Computed values

Formula & Symmetry & System & Theory & Remark & Surface energy per unit area [J/m²] \\
\hline
(11-20)-oriented ordered Mg0.2Zn0.8S0.2Se0.8 surface & R3m, #160 & 8.0 Å thick layer & DFT (r2SCAN) & doubtful: it includes the strain energy of another functional's geometry & 0.43 \\
(100)-oriented C3 Hf2 V1 surface & C2/m, #12 & 20.3 Å thick layer & PET-OMat-S (machine-learned potential) & - & 1.54 \\
(110)-oriented cubic AlN surface & F-43m, #216 & 9.3 Å thick layer & DFT (r2SCAN) & - & 2.54 \\
(10-10)-oriented Ni1 Ru1 surface & R-3m, #166 & 6.0 Å thick layer & DFT (r2SCAN) & doubtful: it includes the strain energy of another functional's geometry & 2.71 \\
(001)-oriented Mo2 Si6 W1 surface & C222, #21 & 19.7 Å thick layer & DFT (PBE) & doubtful: it includes the strain energy of another functional's geometry & 1.95 \\
(100)-oriented Cd1 Mg1 O3 Zn1 surface & P21/m, #11 & 5.5 Å thick layer & DFT (r2SCAN) & - & 1.93 \\
(0001)-oriented ordered W0.8Mo0.2 surface & R-3m, #166 & 9.1 Å thick layer & DFT (PBEsol) & - & 3.90 \\
(0001)-oriented Co2 Fe3 surface & R-3m, #166 & 12.3 Å thick layer & EAM (force field) & - & 2.17 \\
rock-salt CdS & Fm-3m & (110) surface, 13.4 Å film & DFT (LDA) & doubtful: it includes the strain energy of another functional's geometry & 0.84 \\
(010)-oriented As1 S1 Se2 Tl3 surface & Cm, #8 & 9.6 Å thick layer & DFT (PBEsol) & - & 0.26 \\
Hf2Si & I4/mcm & (100) surface, 12.9 Å film & WC & doubtful: it includes the strain energy of another functional's geometry & 2.95 \\
(100)-oriented Mo1 Nb1 surface & Cmmm, #65 & 11.3 Å thick layer & PET-OMAD-S (machine-learned potential) & - & 3.12 \\
(11-20)-oriented C1 Mo1 W1 surface & P3m1, #156 & 7.6 Å thick layer & DFT (PBEsol) & - & 3.51 \\
(001)-oriented Pb3 Se2 Te1 surface & Immm, #71 & 6.6 Å thick layer & PET-OMat-S (machine-learned potential) & - & 0.54 \\
(010)-oriented Ti1 W2 surface & Cmmm, #65 & 13.5 Å thick layer & PET-OMAD-S (machine-learned potential) & - & 2.75 \\
(10-10)-oriented O1 Zn1 surface & - & 5.7 Å thick layer & DFT (PBE) & - & 0.77 \\